compound; space group; functional; result
triclinic C8H7N3O3S; P-1, No. 2; r²SCAN+rVV10; formation energy -0.22 eV/atom
orthorhombic Ni6Pt5Ga; Immm, No. 71; r2SCAN meta-GGA; "sizes of spin moments (with spin-orbit coupling, Ni) 0.83 μB; net spin moment (with spin-orbit coupling) 6.06 μB per formula unit"
monoclinic Sr2AgBiS4; P2/m, No. 10; r²SCAN+rVV10; "electron mass (along b) 0.19 m_e; electron mass (at 4° from [101]) 0.56 m_e; electron mass (at 5° from [10−1]) 2.5 m_e"
tetragonal Mn2NiPtN; P4/mmm, No. 123; r2SCAN meta-GGA; "states at the Fermi level per eV per atom of its element (Mn 3d) 0.23; states at the Fermi level per eV per atom of its element (Ni 3d) 0.40; states at the Fermi level per eV per atom of its element (Pt 5d) 0.19; states at the Fermi level per eV per atom of its element (N 2p) 0.092"
rhombohedral BaCdIn2Cl6; R-3, No. 148; r²SCAN+rVV10; formation energy -1.66 eV/atom
rhombohedral Rb3Ce3CdS8; R-3m, No. 166; r²SCAN+rVV10; volume 29.4 Å³/atom
tetragonal Sr8PtBi5; I-4, No. 82; r²SCAN+rVV10; "mean Bader charge (Sr) 1.36 e; mean Bader charge (Pt) -1.66 e; mean Bader charge (Bi) -1.84 e"
monoclinic Sr2SnSe4; P2_1/m, No. 11; r²SCAN+rVV10; "electrons per atom (filled shells, Sn 5s) 1.2; band centre from the valence band top (filled shells, Sn 5s) -8.27 eV; electrons per atom (filled shells, Sn 5p) 2.2; electrons per atom (filled shells, Se 4p) 5.0; band centre from the valence band top (filled shells, Se 4p) -1.92 eV"